At the PBE+D3 level, a sheet of Ga2TeSe (two layers, parallel, Se over a hollow) (remark: doubtful) shows an electron affinity of 3.65 eV. According to GGA-PBE, B6 Fe4 Ni1 Pt1 [C2/m] (2 + 2 superlattice) has a magnetic moment per atom of 0.24 μB/atom. At the PBE0@PBE level, Sr2SeSO6 [Pm] (1 + 1 superlattice) shows a calculated band gap of 5.99 eV. According to PBE+D3(BJ), a sheet of HfSSe has a formation energy per atom of -1.42 eV/atom. At the GGA-PBEsol level, Cd3 S1 Se2 Te1 Zn1 [Pm] (3 + 3 superlattice) shows a mean atomic volume of 27.0 Å^3/atom. At the PBE0 level, Se1 Te1 Zn2 [Pmn2_1] shows a calculated band gap of 2.58 eV. In the lab, ZnSe0.5Te0.5 (alloy, F-43m) shows a band gap of 2.12 eV. According to AM05, Co1 Pd3 S2 Te2 [P3m1] (remark: doubtful: the average over energy may be far from the value at the Fermi level itself, and can even change the other way) has a near-Fermi-level density of states (DOS, window half-width ≈ 0.4 eV) of 0.661 states/eV per atom. At the revPBE level, Ge1 Ni1 Pt1 Ru2 Si3 [Pm] (1 + 1 superlattice) shows a near-Fermi-level density of states (DOS, window half-width ≈ 0.4 eV) of 0.294 states/eV per atom. According to PBE+D3(BJ), an atomically thin sheet of Bi1 Sb1 Se1 Te2 (two layers, turned 180°, Te over Te) has a lattice parameter along the a axis of 4.225 angstrom, a mean nearest-neighbor separation of 2.978 angstrom, a vertical distance between the top and bottom atoms of 17.40 angstrom and a centre-to-centre interlayer spacing of 10.04 angstrom. At the MACE-MPA-0 (machine-learned potential) level, Y2MnNiCo2 [Pmna] (2 + 2 superlattice) shows a mean atomic volume of 15.8 Å^3/atom. According to r2SCAN+D3(BJ), As1 I1 S1 [Pnma] has a mean atomic volume of 27.4 Å^3/atom. According to GGA-PBEsol, Ga6 Nb1 Ta1 [Cmme] (2 + 2 superlattice) has a near-Fermi-level density of states (DOS, window half-width ≈ 0.4 eV) of 0.227 states/eV per atom.